Simulation summary

* C20H32O6 (space group C2, #5): r2SCAN+rVV10 minimum carbon–hydrogen bond distance d_min 1.09 Å, minimum carbon–oxygen bond distance d_min 1.21 Å, first-neighbor distance r(C–C) 1.34 Å
* CrTiTaO6 (space group P-31c, #163): r2SCAN+U minimum titanium–oxygen bond distance d_min 1.96 Å, minimum tantalum–oxygen bond distance d_min 1.98 Å, minimum chromium–oxygen bond distance d_min 2.04 Å
* Ac4N3 (space group R-3m): r2SCAN+rVV10 minimum actinium–nitrogen bond distance d_min 2.55 Å
* CaLaAgTe3 (space group P2_1/m, #11): r2SCAN+rVV10 minimum silver–tellurium bond distance d_min 2.82 Å, minimum lanthanum–tellurium bond distance d_min 3.18 Å, minimum calcium–tellurium bond distance d_min 3.23 Å
* YNi5Zn7 (space group Imm2, #44): r²SCAN minimum nickel–zinc bond distance d_min 2.43 Å, first-neighbor distance r(Ni–Ni) 2.45 Å, minimum yttrium–zinc bond distance d_min 2.81 Å
* La8IrSe4S3 (space group R-3m, #166): r2SCAN+rVV10 minimum lanthanum–iridium bond distance d_min 2.89 Å, minimum lanthanum–sulfur bond distance d_min 2.95 Å, minimum lanthanum–selenium bond distance d_min 3.05 Å
* Sr2RhIr3Sb4 (space group P-4m2): r²SCAN minimum iridium–antimony bond distance d_min 2.62 Å, minimum rhodium–antimony bond distance d_min 2.67 Å, minimum strontium–antimony bond distance d_min 3.48 Å
* Ca2Zn4In3Al (space group P-4m2): r²SCAN minimum zinc–indium bond distance d_min 2.61 Å, minimum zinc–aluminum bond distance d_min 2.69 Å, minimum calcium–zinc bond distance d_min 3.28 Å
* Ti2FeIn (space group P4/mmm, #123): r²SCAN minimum titanium–iron bond distance d_min 2.62 Å, minimum titanium–indium bond distance d_min 2.95 Å
* BaMgIn (space group P4/nmm, #129): r²SCAN minimum magnesium–indium bond distance d_min 3.02 Å, minimum barium–indium bond distance d_min 3.69 Å
* Ba3Au2Zn4 (space group C2/m): r²SCAN first-neighbor distance r(Zn–Zn) 2.63 Å, minimum gold–zinc bond distance d_min 2.68 Å, minimum barium–zinc bond distance d_min 3.46 Å, minimum barium–gold bond distance d_min 3.48 Å
* Ba7CoV6O21Cl4 (space group Cmcm, #63): r2SCAN+U minimum vanadium–oxygen bond distance d_min 1.67 Å, minimum cobalt–oxygen bond distance d_min 2.10 Å, minimum cobalt–chlorine bond distance d_min 2.54 Å, minimum barium–oxygen bond distance d_min 2.67 Å, minimum barium–chlorine bond distance d_min 3.16 Å